Calculated properties

When the neutral Cd vacancy (4-fold site) in rhombohedral Cd₂AsI in R3m (28-atom supercell, elemental reference states) is calculated with PBE (remark: doubtful: it includes the strain energy of another functional's geometry), the defect formation energy is 0.67 eV. When a neutral H interstitial in orthorhombic Zr₃GeO₈ in Cmmm (24-atom supercell, elemental reference states) is calculated with MACE-MPA-0+D3(BJ) (machine-learned potential), the defect formation energy is -0.68 eV. We ran AM05 on a neutral In-on-Ga antisite defect (site 2 of 2) in trigonal InGa₂As₃ in P3m1 (24-atom supercell, elemental reference states) (remark: doubtful: it includes the strain energy of another functional's geometry) and found that its defect formation energy is 0.08 eV. We ran r²SCAN+rVV10 on the neutral Te vacancy (site 4 of 8) in monoclinic ordered Mo₀.₂₅W₀.₇₅Te₂ in Pm (24-atom supercell, elemental reference states) (remark: doubtful: it includes the strain energy of another functional's geometry) and found that its defect formation energy is 2.90 eV. We ran PET-OMat-S (machine-learned potential) on a neutral As-on-Sb antisite defect in tetragonal Al₃As₂Sb in I-4m2 (30-atom supercell, elemental reference states) and found that its defect formation energy is -0.76 eV. We ran r²SCAN on a neutral native As interstitial in monoclinic ordered Ga₀.₈Al₀.₂As in Cm (30-atom supercell, elemental reference states) (remark: doubtful: it includes the strain energy of another functional's geometry) and found that its defect formation energy is 4.11 eV. When the neutral N vacancy in cubic Ge₃N₄ (germanium nitride) in I-43d (germanium-rich, 28 atoms/cell) is calculated with PET-OMat-S (machine-learned potential), the defect formation energy is 2.10 eV. We ran PBEsol on the neutral Sn vacancy in half-Heusler HfPdSn (24-atom supercell, elemental reference states) (remark: doubtful: it includes the strain energy of another functional's geometry) and found that its defect formation energy is 4.19 eV. When the neutral Cu vacancy (next to 4 Al and 8 Cu) in orthorhombic Cu₃Al in Pmmm (aluminum-rich, 32 atoms/cell) is calculated with AM05 (remark: doubtful: it includes the strain energy of another functional's geometry), the defect formation energy is 1.12 eV. When a neutral In-on-Cu antisite defect in tetragonal AgCuIn₄ in I422 (24-atom supercell, elemental reference states) is calculated with PET-OMat-S (machine-learned potential), the defect formation energy is 0.09 eV. We ran PBE on a neutral Ti-on-Nb antisite defect in hexagonal NbTiS₄ in P-6m2 (24-atom supercell, elemental reference states) (remark: doubtful: it includes the strain energy of another functional's geometry) and found that its defect formation energy is -0.16 eV. We ran PBE on the neutral Cu vacancy in tetragonal SnCuPF in P4/mmm (32-atom supercell, elemental reference states) and found that its defect formation energy is -0.24 eV.